Simulation summary

At the HSE06 ΔSCF level, a Si atom (bonded to 3 Si at 2.35 to 2.39 Å; 0.0 Å from the defect's centre; 0.9 Å into the Si from the interface) at a Si dangling bond (backed by three Si, a centre of the Pb family) (charge -1; 0.9 Å into the Si from the interface) in a stack of SiO2 film on the Si(001) substrate in model 2 (remark: atoms' shifts narrowly missed their lab check; one small model of the interface; the frozen core made Si's shifts 12% too large in test molecules) shows a core-level Si 2p binding-energy shift (relative to the mean line inside the Si without the defect) of -1.52 eV.

At the PBEsol ΔSCF on r2SCAN geometries level, O in an interstitial position (O_i) in 4H-silicon carbide (4H polytype, charge 0, on the C site with 4 Si at 1.88 to 1.90 Å, atom: Si with 1 O at 1.59 Å and 3 C at 1.84 to 1.86 Å, 1.6 Å from the defect) (remark: such values missed their lab check; the frozen core may make Si's shifts 10 to 20% too large) shows a core-level Si 2p binding-energy shift (relative to the same site in the perfect crystal) of 0.19 eV and a core-level Si 2p binding-energy shift (relative to the mean over Si's sites in the perfect crystal) of 0.21 eV.